First-principles data

With r2SCAN+SOC, we obtain for Ga3PSb2 (Imm2) a calculated minimum direct band gap of 0.415 eV.